{"compound": "amorphous indium gallium zinc oxide (In:Ga:Zn = 2:3:1 in atomic ratio) with interstitial hydrogen", "method": "HSE06", "remark": "a learned potential made the glass; the activation energy is too high, to judge by measurements", "σ(Em) for long-range migration from the deepest site, over samples, q = +1 [eV]": 0.08}
{"compound": "free pair of neutral carbon and neon atoms", "system": "lowest electronic state found, positive when Ne carries the partial positive charge", "method": "scalar-relativistic r²SCAN", "dipole at 0.3 Å internuclear separation [D]": -1.94, "dipole at 0.35 Å internuclear separation [D]": -1.70, "dipole at 0.4 Å internuclear separation [D]": -1.71, "dipole at 0.45 Å internuclear separation [D]": -1.61, "dipole at 0.5 Å internuclear separation [D]": -1.46, "dipole at 0.6 Å internuclear separation [D]": -1.62}
{"compound": "tetragonal CaRh2P2", "space_group": "#139", "system": "at the r2SCAN equilibrium geometry", "method": "PBEsol + Boltzmann transport with a constant relaxation time", "remark": "the same calculation in r2SCAN missed its lab check on Hall coefficients for a constant mean free path; so anisotropic that a polycrystal's value can lie far from the mean", "weak-field ordinary Hall coefficient at 295 K with the magnetic field along the a axis [×10⁻¹⁰ m³/C]": 0.605, "low-field ordinary Hall coefficient RH at 295 K for B ∥ c [×10⁻¹⁰ m³/C]": 4.27, "directionally averaged low-field Hall coefficient R0 at T = 295 K [×10⁻¹⁰ m³/C]": 1.83}
{"compound": "gaseous Ta(NMe2)3⁺", "system": "doublet, cation of: tris(dimethylamido)tantalum", "method": "ωB97X-D3(BJ)", "Hirshfeld partial charge on tantalum [e]": 0.69, "sum of Hirshfeld atomic charges within each NMe2 ligand [e]": 0.10, "Hirshfeld spin population ρ_spin(Ta)": 0.96, "Hirshfeld spin population per dimethylamido ligand": 0.01}
{"compound": "(100)-cut slab of θ-Al2O3 (C2/m) with 6 cationic layers and vacuum on both sides", "system": "clean surfaces, biaxial strain ε = +2%, indices of the 11.8 × 2.9 × 5.6 Å bulk cell", "method": "r²SCAN+rVV10", "remark": "not checked against measurements", "bulk stress σxx at the same strain (x along the 2.96 Å in-plane cell edge, tension positive) [GPa]": 6.90, "in-plane stress perpendicular to the 2.96 Å cell edge in the bulk crystal at the same strain (tensile positive) [GPa]": 5.90, "magnitude of the in-plane shear component of the bulk stress tensor at the same strain (x along the 2.96 Å cell vector) [GPa]": 0.00, "surface stress component parallel to the 2.96 Å lattice vector (positive = tensile) [N/m]": 4.18, "τ⊥ (surface stress normal to the 2.96 Å cell edge, tension positive) [N/m]": 2.51, "shear surface stress along the 2.96 Å cell edge (absolute value) [N/m]": 0.00}
{"compound": "unpassivated clean GaAs(110) surface", "system": "neutral Sb atom on As's site, 1.35 nm² slab cell", "method": "r²SCAN+rVV10", "remark": "this method missed its lab check", "segregation energy, 6th atomic layer → first (top) atomic layer (negative = favourable) [eV]": -0.39, "segregation energy from the 6th to the 2nd atomic layer, negative if favorable [eV]": -0.06, "segregation energy from the sixth atomic layer to the third atomic layer, negative if favourable [eV]": -0.08, "segregation energy from layer 6 to layer 4, negative if favorable [eV]": -0.02}
{"compound": "ZnInGaO4", "space_group": "R3m", "system": "erbium-on-indium substitution, ordered host, 1×10²⁰ defects per cm³ in charge state 0", "method": "HSE06 (partly with r²SCAN force constants) + T-matrix and Boltzmann transport", "remark": "the same calculation in r2SCAN missed its lab check; the real, disordered material conducts heat much less well", "average defect scattering rate of 0.5 THz phonons from mass contrast alone [ns⁻¹]": 0.0031, "average defect scattering rate of 1 THz phonons from mass contrast alone [ns⁻¹]": 0.052, "average defect scattering rate of 1.5 THz phonons from mass contrast alone [ns⁻¹]": 0.35, "average defect scattering rate of 2 THz phonons from mass contrast alone [ns⁻¹]": 1.8, "average defect scattering rate of 3 THz phonons from mass contrast alone [ns⁻¹]": 12, "average defect scattering rate of 4 THz phonons from mass contrast alone [ns⁻¹]": 20}
{"compound": "Si0.5Ge0.5(100)-(2×1), with one Cl on each dimer atom, after replacing 1.6 Cl per nm² by F", "system": "removal of one surface atom as SiF(g), 1.23 nm² cell", "method": "r²SCAN+rVV10", "remark": "not checked against measurements; an upper bound; one random arrangement of the alloy", "E_rem, lowest value among the sites found, any ligands sourced from the surface [eV]": 5.62}
{"compound": "gaseous Rh(EtCp)", "system": "name: (ethylcyclopentadienyl)rhodium", "method": "ωB97M-V//ωB97X-D3(BJ)", "energy of the relaxed cation relative to the cation at the neutral geometry [eV]": -0.21, "change in anion energy upon geometry optimization from the neutral structure [eV]": -0.04}
{"compound": "alpha-Si3N4", "system": "Hf_Si, substitutional on Wyckoff letter c (multiplicity 6), nitrogen coordination number 4, mean neighbour distance 1.74 Å", "method": "G0W0 from r²SCAN + r²SCAN relaxation energies", "remark": "spin-orbit coupling matters here, and is left out; less sure for a partly filled d or f shell; the carriers may be the host's own; a charge may not be stable; the host's gap may be too narrow; not converged with the cell's size; not checked against measurements", "double acceptor level (−1/−2) above Ev [eV]": 5.89}
{"compound": "zinc-blende AlAs", "space_group": "F-43m", "system": "Sb on As's site, neutral, 1e20 defects/cm³", "method": "PBEsol (partly with r²SCAN force constants) + T-matrix and Boltzmann transport", "remark": "the same calculation in r2SCAN missed its lab check", "kL (T = 200 K) [W/m-K]": 61.2, "kL (T = 400 K) [W/m-K]": 32.3, "kL (T = 600 K) [W/m-K]": 21.5}
{"compound": "bare Cu(100) substrate", "system": "ordered monolayer of the thiol C12H23F3S (R-SH → RS* + ½ H2, R = 12,12,12-trifluorododecyl), areal density 3.94 nm⁻², 1-molecule supercell", "method": "BEEF-vdW on rev-vdW-DF2 geometries", "remark": "not checked against measurements; without the metal adatoms that real thiolates bind", "SAM formation energy per molecule vs the unfunctionalized surface and gas-phase precursor (negative if exothermic) [eV]": -1.92}
{"compound": "nitrogen-substituted Hf0.5Zr0.5O2 in the antipolar orthorhombic Pbca structure (9.38% of anion sites substituted, compensating vacancies on 4.69% of oxygen sites)", "system": "zero pressure, one Hf16Zr16O55N6 SQS", "method": "r²SCAN+rVV10", "remark": "not checked against measurements", "min(apc, bpc, cpc) [Å]": 5.045, "intermediate pseudocubic lattice parameter [Å]": 5.120, "longest pseudocubic lattice parameter [Å]": 5.189}
{"compound": "monoclinic ZrO2", "system": "Va_Zr, spin state with total moment 1 μB for defect charge -1 and 0 μB for defect charge -2, metastable form of the defect at charge -1", "method": "HSE06", "remark": "one charge is never the lowest (negative U); the host also self-traps holes; such energies were too low in their lab check", "vertical PL energy, valence band hole captured by the defect at q = -2 [eV]": 0.54, "vertical excitation energy from the VBM to the defect level, initial charge state -1 [eV]": 3.67}
{"compound": "Al3Hf", "space_group": "I4/mmm", "system": "N on Al's site, the 2b Al site, D022 structure", "method": "RPBE", "remark": "not checked against measurements", "relative formation energy of N (most stable site = 0) under extreme Al-rich conditions, at which a native defect forms at no energy cost [eV]": 1.30, "relative formation energy of N (most stable site = 0) under extreme Hf-rich conditions, at which a native defect forms at no energy cost [eV]": 0.58, "defect formation energy relative to the lowest-energy N site, with chemical potentials halfway between their extremes [eV]": 0.94}
{"compound": "wurtzite GaN with Be on 12.5% of the cation sites and compensating vacancies on 4.17% of the N sites", "system": "stress-free, one quasi-random Ga42Be6N46 cell", "method": "r²SCAN", "remark": "not checked against measurements", "open-circuit longitudinal sound velocity along the c axis [km s⁻¹]": 8.10}